First-principles data

compound  system  method  remark  result
low-density a-InGaZnO$_{4}$ model with ρ = 5.24 g·cm⁻³  Ga atom (bonded to 5 O at 1.87 to 1.97 Å), defect-free, quenched sample 1  HSE06 on r2SCAN geometries  such values missed their lab check; a learned potential made the glass  ⁷¹Ga quadrupolar coupling constant C_Q 10.3 MHz
amorphous oxide of Ga and Zn in the atomic ratio 5:1  Ga atom (bonded to 4 O; 3.92 Å from the defect) at an O vacancy holding one H (charge +1; as H on metal; the missing O was bonded to 3 Ga; nearest metals Ga at 1.8 Å, Ga at 2.2 Å, Ga at 2.4 Å, Ga at 3.3 Å and Ga at 3.5 Å)  DFT-r2SCAN  such values missed their lab check; a learned potential made the glass  ⁷¹Ga quadrupolar coupling constant C_Q -15.6 MHz; EFG asymmetry parameter η 0.22
amorphous In-Ga-Zn-O (In:Ga:Zn = 1:3:2)  Ga atom (bonded to 4 O; 3.77 Å from the defect) at interstitial H (charge -1; as H on metal; nearest metals In at 1.8 Å, Zn at 2.0 Å, In at 2.8 Å, Ga at 2.9 Å and Zn at 3.2 Å)  DFT-r2SCAN  such values missed their lab check; a learned potential made the glass; usually not the lowest form at this charge  ⁷¹Ga quadrupolar coupling constant C_Q 20.4 MHz; EFG asymmetry parameter η 0.26
amorphous-phase Ga$_{2}$O$_{3}$  Ga atom (bonded to 4 O and 1 H; to 4 O without the defect; 1.96 Å from the defect) at interstitial H (charge -1; as H on metal; nearest metals Ga at 1.6 Å, Ga at 2.0 Å, Ga at 2.7 Å, Ga at 2.8 Å and Ga at 3.2 Å)  HSE06 on r2SCAN geometries  such values missed their lab check; a learned potential made the glass; usually not the lowest form at this charge; the sign means little, as η is near 1  ⁷¹Ga quadrupolar coupling constant C_Q -14.9 MHz
amorphous In-Ga-Zn oxide (In:Ga:Zn = 2:2:1)  Ga atom (bonded to 4 O at 1.82 to 1.93 Å), defect-free, quenched sample 2  r2SCAN with semicore states  such values missed their lab check; a learned potential made the glass  ⁷¹Ga quadrupolar coupling constant C_Q -19.1 MHz
amorphous oxide of In and Ga in the atomic ratio 2:1  Ga atom (bonded to 4 O; 3.33 Å from the defect) at interstitial H (charge +1; as a hydroxyl; nearest metals Ga at 2.3 Å, Ga at 2.5 Å, In at 2.7 Å, In at 3.1 Å and In at 3.3 Å)  HSE06 on r2SCAN geometries  such values missed their lab check; a learned potential made the glass; includes a lasting rearrangement of the glass  ⁷¹Ga quadrupolar coupling constant C_Q 18.8 MHz
amorphous oxide of In and Ga in the atomic ratio 1:1  Ga atom (bonded to 4 O; 3.80 Å from the defect) at interstitial H (charge -1; as a hydroxyl; nearest metals In at 2.6 Å, In at 2.7 Å, Ga at 2.8 Å, In at 2.8 Å and In at 3.0 Å)  DFT-r2SCAN  such values missed their lab check; a learned potential made the glass; the structure isn't a minimum in HSE06; metals trap two of the electrons, and in HSE06 such forms are almost never as stable as charge +1; includes a lasting rearrangement of the glass  ⁷¹Ga quadrupolar coupling constant C_Q -10.5 MHz; EFG asymmetry parameter η 0.56
amorphous In-Ga-Zn-O (In:Ga:Zn = 1:1:2)  Ga atom (neighbours O at 1.85, 1.86, 1.87 and 1.90 Å; nearest metal Zn at 2.85 Å; 2.44 Å from the defect) at interstitial H (charge +1; as a hydroxyl; nearest metals Ga at 2.4 Å, Zn at 2.6 Å, Zn at 2.8 Å, Ga at 2.8 Å and In at 3.0 Å)  DFT-r2SCAN  such values missed their lab check; a learned potential made the glass  ⁷¹Ga quadrupolar coupling constant C_Q -18.3 MHz; EFG asymmetry parameter η 0.66
amorphous In-Ga-Zn-O (In:Ga:Zn = 3:1:1)  Ga atom (bonded to 4 O; 3.17 Å from the defect) at an O vacancy holding one H (charge +1; as H on metal; the missing O was bonded to 3 In; nearest metals In at 2.1 Å, In at 2.1 Å, In at 2.1 Å, Ga at 3.5 Å and In at 3.8 Å)  LAK on r2SCAN geometries  such values missed their lab check; a learned potential made the glass  ⁷¹Ga quadrupolar coupling constant C_Q -18.5 MHz
amorphous In-Ga-Zn-O (In:Ga:Zn = 3:1:2)  Ga atom (with a share of the trapped electrons; neighbours O at 1.86, 1.88 and 1.97 Å; nearest metal In at 2.59 Å; 2.98 Å from the defect) at an O vacancy holding one H (charge -1; as H on metal; the missing O was bonded to 2 In and 1 Ga; nearest metals In at 2.0 Å, In at 2.3 Å, Ga at 2.4 Å, Ga at 3.0 Å and Zn at 3.5 Å)  LAK on r2SCAN geometries  such values missed their lab check; a learned potential made the glass; metals trap two of the electrons, and in HSE06 such forms are almost never as stable as charge +1; the sign means little, as η is near 1  ⁷¹Ga quadrupolar coupling constant C_Q 17.3 MHz; EFG asymmetry parameter η 0.96
amorphous In-Ga-Zn-O (In:Ga:Zn = 1:3:6)  Ga atom (bonded to 4 O at 1.85 to 1.90 Å), defect-free, quenched sample 4  DFT-r2SCAN  such values missed their lab check; a learned potential made the glass  ⁷¹Ga quadrupolar coupling constant C_Q 22.8 MHz; EFG asymmetry parameter η 0.16
amorphous In-Ga-Zn-O (In:Ga:Zn = 4:1:1)  Ga atom (bonded to 4 O; 2.81 Å from the defect) at interstitial H (charge -1; as H on metal; nearest metals In at 1.9 Å, In at 2.0 Å, Ga at 2.8 Å, In at 3.0 Å and In at 3.1 Å)  LAK on r2SCAN geometries  such values missed their lab check; a learned potential made the glass; usually not the lowest form at this charge  ⁷¹Ga quadrupolar coupling constant C_Q 22.7 MHz
amorphous In-Ga-Zn-O (In:Ga:Zn = 1:1:4)  Ga atom (neighbours O at 1.80, 1.82 and 1.84 Å; H at 1.71 Å; nearest metal Zn at 2.89 Å; 1.71 Å from the defect) at an O vacancy holding one H (charge +1; as H on metal; the missing O was bonded to 1 Ga and 2 Zn; nearest metals Zn at 1.9 Å, Ga at 1.9 Å, Zn at 2.3 Å, Zn at 3.5 Å and In at 3.6 Å)  HSE06 on r2SCAN geometries  such values missed their lab check; a learned potential made the glass  ⁷¹Ga quadrupolar coupling constant C_Q -17.8 MHz; EFG asymmetry parameter η 0.80
amorphous oxide of In and Ga in the atomic ratio 1:5  Ga atom (bonded to 5 O; 3.56 Å from the defect) at an O vacancy holding two H (charge +2; as one H on metal and a hydroxyl; the missing O was bonded to 3 Ga; nearest metals Ga at 2.0 Å, Ga at 2.2 Å, Ga at 2.6 Å, Ga at 3.2 Å and Ga at 3.4 Å)  DFT-r2SCAN  such values missed their lab check; a learned potential made the glass  ⁷¹Ga quadrupolar coupling constant C_Q 23.2 MHz; EFG asymmetry parameter η 0.62
amorphous In-Ga-Zn-O (In:Ga:Zn = 3:2:1)  Ga atom (bonded to 4 O; 3.84 Å from the defect) at an O vacancy (charge 0; the missing O was bonded to 2 In, 1 Ga and 1 Zn; nearest metals Zn at 1.7 Å, Ga at 1.7 Å, In at 2.6 Å, In at 3.0 Å and In at 3.7 Å)  DFT-r2SCAN  such values missed their lab check; a learned potential made the glass  ⁷¹Ga quadrupolar coupling constant C_Q -14.6 MHz; EFG asymmetry parameter η 0.73
amorphous oxide of In and Ga in the atomic ratio 3:1  Ga atom (bonded to 4 O; 3.47 Å from the defect) at an O vacancy (charge 0; the missing O was bonded to 3 In and 1 Ga; nearest metals Ga at 1.5 Å, In at 1.8 Å, In at 2.4 Å, In at 3.3 Å and Ga at 3.3 Å)  HSE06 on r2SCAN geometries  such values missed their lab check; a learned potential made the glass  ⁷¹Ga quadrupolar coupling constant C_Q 21.3 MHz
amorphous In-Ga-Zn oxide (In:Ga:Zn = 1:4:1)  Ga atom (bonded to 4 O; 3.48 Å from the defect) at interstitial H (charge +1; as a hydroxyl; nearest metals In at 2.4 Å, Ga at 2.5 Å, Ga at 2.6 Å, Ga at 2.8 Å and Ga at 3.0 Å)  DFT-r2SCAN  such values missed their lab check; a learned potential made the glass  ⁷¹Ga quadrupolar coupling constant C_Q 12.1 MHz; EFG asymmetry parameter η 0.39
amorphous In-Ga-Zn-O (In:Ga:Zn = 2:3:1)  Ga atom (bonded to 4 O; 2.35 Å from the defect) at interstitial H (charge +1; as a hydroxyl; nearest metals Ga at 2.4 Å, In at 2.6 Å, In at 2.9 Å, Zn at 3.0 Å and Ga at 3.1 Å)  DFT-r2SCAN  such values missed their lab check; a learned potential made the glass; includes a lasting rearrangement of the glass  ⁷¹Ga quadrupolar coupling constant C_Q 16.9 MHz; EFG asymmetry parameter η 0.40
amorphous In-Ga-Zn oxide (In:Ga:Zn = 2:1:1)  Ga atom (bonded to 6 O; 3.79 Å from the defect) at interstitial H (charge +1; as a hydroxyl; nearest metals Zn at 2.2 Å, Ga at 2.4 Å, Zn at 2.4 Å, In at 2.6 Å and In at 2.8 Å)  HSE06 on r2SCAN geometries  such values missed their lab check; a learned potential made the glass  ⁷¹Ga quadrupolar coupling constant C_Q 9.1 MHz
amorphous In-Ga-Zn-O (In:Ga:Zn = 1:2:1)  Ga atom (bonded to 4 O; 3.84 Å from the defect) at interstitial H (charge -1; as H on metal; nearest metals Zn at 1.6 Å, In at 1.9 Å, Ga at 2.8 Å, In at 2.9 Å and In at 2.9 Å)  HSE06 on r2SCAN geometries  such values missed their lab check; a learned potential made the glass; usually not the lowest form at this charge  ⁷¹Ga quadrupolar coupling constant C_Q 18.6 MHz
amorphous oxide of Ga and Zn in the atomic ratio 1:2  Ga atom (bonded to 4 O; 3.26 Å from the defect) at interstitial H (charge -1; as a hydroxyl; nearest metals Zn at 2.3 Å, Zn at 2.4 Å, Ga at 2.6 Å, Ga at 2.6 Å and Ga at 2.9 Å)  LAK on r2SCAN geometries  such values missed their lab check; a learned potential made the glass; metals trap two of the electrons, and in HSE06 such forms are almost never as stable as charge +1  ⁷¹Ga quadrupolar coupling constant C_Q 8.3 MHz
amorphous oxide of Ga and Zn in the atomic ratio 1:1  Ga atom (bonded to 4 O at 1.83 to 1.87 Å) (the higher in coupling of 2 such), defect-free, quenched sample 1  DFT-r2SCAN  such values missed their lab check; a learned potential made the glass  ⁷¹Ga quadrupolar coupling constant C_Q 5.7 MHz; EFG asymmetry parameter η 0.79
amorphous In-Ga-Zn-O (In:Ga:Zn = 4:2:3)  Ga atom (bonded to 4 O; 2.88 Å from the defect) at an O vacancy holding two H (charge +2; as one H on metal and a hydroxyl; the missing O was bonded to 3 In; nearest metals In at 2.1 Å, In at 2.5 Å, Zn at 2.8 Å, In at 2.9 Å and Zn at 3.4 Å)  LAK on r2SCAN geometries  such values missed their lab check; a learned potential made the glass; the sign means little, as η is near 1  ⁷¹Ga quadrupolar coupling constant C_Q -20.5 MHz